DFT results

rev-vdW-DF2//r2SCAN+rVV10 gives the reaction Ru(acac)2(CO)2 → Ru(acac)2(CO)* + CO (Ru(acac)2(CO)2 = bis(acetylacetonato)dicarbonylruthenium) on Cu2O(100) with 5.6 bridging OH per nm² (a model of copper's native oxide) (1.43 nm² cell) (remark: r2SCAN+rVV10 missed its lab check on barriers) an activation barrier from the adsorbed state of 1.65 eV and an apparent activation energy relative to the separated reactants of 0.80 eV. r2SCAN+rVV10 gives the band of the Ga-O stretch of OH bonded to Ga (mixed with the motion of the slab's own bonds; 6 modes per cell) on GaAs(110) with OH and H coadsorbed one per site on all first-layer Ga and As atoms respectively (slab model with a cell area of 1.4 nm²) a harmonic frequency ω of the band's lowest-frequency mode of 618 cm-1 and an ω_harm (highest mode of the band) of 632 cm-1. r2SCAN ΔSCF on r2SCAN+rVV10 geometries predicts that an N atom (in C12H31AlN3; bonded to 2 C and Al) of reacted Al(NEt2)3 (turned into C12H31AlN3 (with H from the slab, on O)) on OH-terminated α-cristobalite SiO2(101) bearing 4.9 single Si–OH groups per square nanometer (surface coverage 0.61 nm⁻²) (remark: not checked against measurements; other products may be lower) has a core-level N 1s binding-energy shift (relative to N bonded to 2 C and Al in gaseous Al(NEt2)3) of -0.15 eV, an initial-state part of the N 1s shift (relative to N bonded to 2 C and Al in gaseous Al(NEt2)3) of 0.34 eV and a final-state (screening) part of the N 1s shift (relative to N bonded to 2 C and Al in gaseous Al(NEt2)3) of -0.49 eV. RPBE//r2SCAN+rVV10 predicts that the reaction Al(CH3)3(g) → Al(CH3)2* + CH3* (dissociative adsorption; Al(CH3)2 goes to the C atom and CH3 to the Si atom) at an atom of a step's edge and a top atom bonded to it (bare Si and bare C) on 4H-SiC(000-1) with bilayer-height steps and H termination away from the reaction site (2.62 nm² simulation cell) (remark: not checked against measurements) has a precursor-state adsorption energy before reaction (negative = bound) of -0.71 eV and a reaction energy ΔE, separated reactants → product of -2.02 eV. LDA predicts that lanthanum-doped wurtzite GaN (33.3% of cation sites) (σ = 0, monodomain, single SQS configuration, Ga32La16N48) (remark: not checked against measurements) has an e33 of 1.15 C/m2, an e31 of -1.25 C/m2, an e15 of -0.85 C/m2 and a clamped-film piezoelectric coefficient e31,f of -1.82 C/m2. r2SCAN+rVV10 gives a 6-atom W cluster on bare WC(0001), ending in W (unreacted with the surface) (remark: this method missed its lab check; a larger cell may hold a lower, longer shape) an energy of the heaped or upright form less the flat-lying form of 1.12 eV. PBE0-D3(BJ)//ωB97X-D3(BJ) predicts that the gas-phase dissociative ionization e⁻ + MoO2(OMe)2 → MoO(OMe)2 + O⁺ + 2 e⁻ (remark: not checked against measurements; a ground state's spin is unsure) has a minimum energy thermochemically required for the reaction at 0 K of 20.39 eV. r2SCAN on r2SCAN+rVV10 geometries gives a C atom (in C4H11NSi; bonded to 3 H and C; one of 2 alike) of the adsorbed product of the step N-SiH2(NEt2)* + H → N-SiH2(NEtCHMe)* + H2 (earlier: SiH2(NEt2)2 binds at N-H and loses NEt2 as HNEt2) on (0001) face of beta-Si3N4 bearing 6.0 NH2 and 6.0 NH species per square nanometre (surface coverage 0.67 nm⁻²) (remark: the product may have lower forms) an atoms-in-molecules (AIM) charge on C in the ground state of 0.00 e, a final-state Bader charge of C, including the core-hole charge of -1.09 e, a Bader electrons gained by the adsorbate upon core-hole creation (overestimates the charge transfer) of 0.08 and a range of initial-state C 1s core-level shifts among like atoms (max − min) of 0.13 eV. r2SCAN+rVV10 predicts that the reaction Al-O + H2O → Al-OH + H-O of one molecule with one Al-O bond in amorphous Zr2Al2O7 network (local environment of one typical 1.81 Å bond: 5 O around the attacked Al, 1 Al and 2 Zr around the leaving O, whose remaining bonds make 112° and 133° with that bond) (remark: this method missed its lab check on reaction energies; a learned potential made the glass; other bonds change too; the search is unsure in glasses with a metal; the attacked bond doesn't fully break) has a reaction free energy ΔG (T = 25 °C, p = 1 bar for each gas) of 1.27 eV, a reaction free energy ΔG (T = 400 °C, p = 1 bar for each gas) of 1.95 eV and a reaction free energy ΔG (T = 900 °C, p = 1 bar for each gas) of 2.83 eV. HSE06 on r2SCAN geometries predicts that an In atom (with a share of the trapped electrons; neighbours O at 2.10, 2.13 and 2.25 Å; nearest metal In at 3.03 Å; 3.24 Å from the defect) at an O vacancy holding one H (charge -1; as H on metal; the missing O was bonded to 2 Ga and 2 Zn; nearest metals Ga at 1.8 Å, Zn at 2.5 Å, Ga at 2.9 Å, In at 3.3 Å and Zn at 3.5 Å) in amorphous InGaZnO4 of low density (5.24 g/cm³) (remark: such values missed their lab check, which had only other elements; a learned potential made the glass; it may ionize in a larger cell; metals trap two of the electrons, and in HSE06 such forms are almost never as stable as charge +1; includes a lasting rearrangement of the glass) has a ¹¹⁵In quadrupolar coupling constant C_Q of 288 MHz and a quadrupole asymmetry parameter η of 0.84. optB88-vdW//rev-vdW-DF2 gives the reaction dmbd* → CH3C(CH)C(CH2)CH3* + H* on Ru(10-11) (dmbd: 2,3-dimethylbutadiene) (remark: not checked against measurements) a reaction energy at infinite separation of the adsorbed species of -0.27 eV. r2SCAN-D4/SMD//B3LYP-D4 gives the aqueous cleavage of the Si-N bond of Si(OPO(OH)2)(OH)2-NHSiH3 (a cluster model of nitride in phosphoric acid) by HF2⁻ (with 3 extra explicit water molecules and 1 M etchant, via an associative route) (remark: this method missed its lab check; the change with temperature is unreliable; ωB97M-V's Si-N barriers are far below those from measured etch rates) a log10(k_Eyring/s⁻¹) per bond at 80 °C with 1 mol/L etchant of 8.7. PBEsol on r2SCAN+rVV10 geometries gives a slab model of the tetragonal ZrO2 (101) surface (P42/nmc, free-standing, 5 cation layers) (indexed in a 3.6 × 3.6 × 5.2 Å basis, double-sided HF adsorption, 4 per side per 45 Å² cell) (remark: not checked against measurements; sensitive to the arrangement of H) a magnitude of the vacuum-level offset between the two faces of 0.01 eV. r²SCAN predicts that P migration by the interstitial mechanism in beta-Ga2O3 [C2/m] (path: the lowest for long-range travel along one line, charge +3) (remark: a rival form or path lies close; not checked against measurements) has an activation energy for migration under hydrostatic strain, volume change -1.5% of 1.863 eV, an activation energy for migration under hydrostatic strain, volume change +1.5% of 2.130 eV, a diffusion barrier at -2% equibiaxial strain in the (001) plane of 1.571 eV, a diffusion barrier at +2% equibiaxial strain in the (001) plane of 2.449 eV, a migration barrier E_m, uniaxially stressed along [100] to -1% strain of 1.968 eV and a migration barrier E_m, uniaxially stressed along [100] to +1% strain of 2.025 eV. B2GP-PLYP-D3(BJ)//ωB97X-D3(BJ) gives dissociative electron attachment to gas-phase ZrCl2Br yielding Br⁻ and ZrCl2 (remark: not checked against measurements) a minimum energy thermochemically required for the reaction at 0 K of 1.42 eV. harmonic transition-state theory on r2SCAN+rVV10//rev-vdW-DF2 predicts that bond scission in Al(CH3)3* to give Al(CH3)2* and CH3* on Al-terminated θ-CuAl2(001) with a pre-existing acac adlayer of 1.6 ligands per nm² (1.83 nm² cell, acac: acetylacetonate) (remark: the same calculation in rev-vdW-DF2 missed its lab check on clean surfaces' barriers; the surface itself rearranges; may be too fast, as any rise to the separated fragments isn't counted) has a log10 of the rate constant of the forward reaction in s⁻¹ at 200 °C of 8.6, a log10 of the rate constant of the forward reaction in s⁻¹ at 300 °C of 9.2 and a log10 of the rate constant of the forward reaction in s⁻¹ at 400 °C of 9.6. rev-vdW-DF2//r2SCAN+rVV10 gives the etch reaction ZnO(s) + 2 CH3SH(g) → Zn(SCH3)2(g) + H2O(g) of ZnO in its bulk form [P63mc] (remark: only r2SCAN+rVV10 has a lab check's verdict) an energy of the overall reaction per atom removed of 0.69 eV. rev-vdW-DF2 predicts that solid Yb(bipy)(S2CNEt2)3 (P21/c phase, molecular solid, 4 formula units in each primitive cell) has a mean r(Yb–S) of 2.788 Å, a mean r(Yb–N) of 2.488 Å, a smallest intermolecular S–H separation of 2.66 Å, a smallest intermolecular C–H separation of 2.64 Å and a smallest intermolecular S–C separation of 3.42 Å. r2SCAN-D4//ωB97X-D3(BJ) predicts that the gas-phase dissociative ionization e⁻ + C3F6 → CF3CFCF⁺ (rearranged) + F + 2 e⁻ (parent molecule: hexafluoropropene) has a minimum energy thermochemically required for the reaction at 0 K of 12.59 eV. r2SCAN+rVV10 gives the etch step (*Si)SiI3 + I(g) → *Si• + SiI4(g) (I• breaking the last Si-Si back bond; once the site has reacted with 2 HI) on Si(100)-(2×1) surface with every surface dimer terminated by one H per atom (in-plane supercell area: 1.18 nm2) (remark: this method missed its lab check on barriers; a barrierless path may exist; a lower path may exist; its electronic state is in doubt; other bonds change too; semilocal DFT tends to lower or remove radicals' barriers; without the halogen atom's spin-orbit coupling) an E_TS relative to the separated reactants of 0.72 eV. PBE0-D3(BJ)//ωB97X-D3(BJ) predicts that the ligand-exchange pathway from Co(CH2CHCH2)(CO)3 + SiH2Cl2 to CoCl(CO)3 + SiH2ClCH2CHCH2 in the gas phase (remark: not checked against measurements; part of the path wasn't followed, so the barrier may be higher) has a 298 K activation enthalpy for the singlet channel measured from the separated-reactant asymptote of 126.5 kJ/mol. r²SCAN gives interstitial lithium (Li_i) in zinc-blende BAs (charge state +1) a diagonal element of the isotropic on-site force-constant matrix of Li of 7.5 eV/Å². r2SCAN+rVV10 gives a single Co adatom on Cu(100) with In in a quarter of its top layer (remark: this method missed its lab check on metal adatoms; the added element's arrangement is assumed; one such structure, met by chance) an adsorption energy from the isolated gas-phase atom, surface-incorporated or rearranged configuration of -3.951 eV. rev-vdW-DF2 predicts that CH3C(O)CHCCH adsorbed on Al/Ir-terminated IrAl(110) has a net Bader charge of the adsorbate of -1.64 e, a ΔΦ upon adsorption (1 adsorbate per 1.02 nm²) of -0.94 eV and a wavenumber of the stiffest harmonic adsorbate mode of 3066 cm-1. r2SCAN ΔSCF on r2SCAN+rVV10 geometries gives a surface Ti atom (bonded to 4 O and 2 Cl; 2.6 Å below the surface's top heavy atom) of chlorinated rutile TiO2(110), with 2.6 terminal Cl and 2.6 bridging Cl per nm² (remark: its lab check passed, but had no case like this; the substrate's Ti line converged slowly; less sure, as electrons probably drifted into a level that the hole pulls down; less sure for a transition metal in a compound) a XPS chemical shift of Ti 2p3/2 from the substrate component of -0.13 eV and a Ti 2p3/2 final-state shift vs. the substrate line of 0.05 eV. LAK on r2SCAN geometries gives a Zn atom (neighbours O at 1.90, 2.03 and 2.06 Å; nearest metal Zn at 2.61 Å; 2.2 Å from the defect) at an O vacancy (charge +1; the missing O was bonded to 1 In, 1 Ga and 1 Zn; nearest metals In at 2.1 Å, Zn at 2.2 Å, Ga at 2.5 Å, Zn at 3.4 Å and Zn at 3.5 Å) in amorphous In-Ga-Zn oxide (In:Ga:Zn = 2:1:2) (remark: not checked against measurements; a learned potential made the glass; it may ionize in a larger cell; the isotropic part lacks core polarization; this form is never the stable one in HSE06) an isotropic value of the ⁶⁷Zn hyperfine A tensor of 144 MHz, a principal ⁶⁷Zn hyperfine coupling constant of smallest magnitude of 135 MHz, a principal ⁶⁷Zn hyperfine coupling constant of intermediate magnitude of 137 MHz and a largest-magnitude ⁶⁷Zn A-tensor principal component of 159 MHz. HSE06-D3(BJ)//r2SCAN+rVV10 gives the reaction Si2H6(g) → Si2H5* + H* (dissociative adsorption) at the two atoms of one dimer (bare Si and bare Si) on clean (2×1)-reconstructed Si0.5Ge0.5(001) (2.46 nm² simulation cell) (remark: r2SCAN+rVV10 missed its lab check on barriers; one random arrangement of the alloy) an activation energy from the adsorbed state of 0.33 eV, a TS energy vs. separated reactants of -0.50 eV, an E_a,rev of 2.08 eV and a maximum uphill energy along the reaction pathway, from any state to any later one of 0.33 eV. CCSD(T)//ωB97X-D3(BJ) predicts that the ligand-exchange pathway from MoO2F2 + AlH3 to MoH(O)2F + AlH2F in the gas phase (remark: not checked against measurements; its basis overbinds saddles with such heavy atoms, so the barrier is probably too low) has an enthalpy change at 298 K from the separated reactants to the singlet activated complex of step 2 of 2 of -106.1 kJ/mol. RPBE//r2SCAN+rVV10 gives the reaction Al(CO)* + CO(g) → Al(CO)2* at a top Al atom (originally bonded to 5 F) on fivefold-coordinated site on the α-AlF3 (01-12) surface (in-plane supercell area: 1.92 nm2) (remark: not checked against measurements; a state may be metastable) a ΔE of ligand uptake of 2.41 eV. HSE06-D3(BJ)//r2SCAN+rVV10 predicts that the etch step CF4(g) → CF3 (on 1 Ge) + F (on 1 Ge) (CF4 breaking its C-F bond) on bare Ge(100), with buckled dimers (p(2×2)) (1.28 nm² cell) (remark: not checked against measurements) has an adsorption energy of the unreacted molecule (negative = exothermic) of -0.16 eV and a ΔE_rxn (separated reactants → product) of -1.24 eV. r²SCAN predicts that an In atom (bonded to 6 O; 2.57 Å from the defect) at interstitial H (charge +1; as a hydroxyl; nearest metals In at 2.5 Å, In at 2.6 Å, In at 2.8 Å, In at 2.9 Å and In at 2.9 Å) in amorphous In-Ga-Zn-O (In:Ga:Zn = 10:1:1) (remark: such values missed their lab check, which had only other elements; a learned potential made the glass; the structure isn't a minimum in HSE06; includes a lasting rearrangement of the glass) has a ¹¹⁵In quadrupolar coupling constant C_Q of 158 MHz and a quadrupole asymmetry parameter η of 0.53. ωB97M-V/SMD//B3LYP-D4 gives the aqueous cleavage of the Zn-O bond of Zn(OH)(H2O)2-OSn(OH)3 (a cluster model of an oxide of In, Ga, Zn or Sn, such as IGZO or ITO) by F⁻ (3 additional explicit water molecules, 1 M etchant, pathway in which the metal first binds the incoming group) (remark: this method missed its lab check; includes the metal's uptake of water; the metal may hold too few waters; forms with a further bridge, which can be much lower, were left out) a Gibbs free energy of the reactant complex relative to the separated reactants at 25 °C of -64.4 kJ/mol, a G(TS1) − G(separated reactants) for Zn–F formation at 25 °C of -42.6 kJ/mol, a free energy at 25 °C of the intermediate with the bond unbroken and a new non-aqua ligand on the metal centre, relative to the isolated reactants of -97.7 kJ/mol, a Gibbs free energy of TS2 (Zn–O bond cleavage) relative to the separated reactants at 25 °C of -59.2 kJ/mol and a Gibbs free energy of the product complex relative to the separated reactants at 25 °C of -76.2 kJ/mol.